Computed values

* LiGa3 (space group Pm-3m), Hf substituting for Li, 1 in 8: r2SCAN meta-GGA substitution energy -0.73 eV
* WMo3S5Se3 (space group Pm, #6), arsenic substituting for selenium (As_{Se}) (next to 3 Mo), 1 in 6: PET-OMat-S+D3(BJ) (machine-learned potential) substitution energy 1.10 eV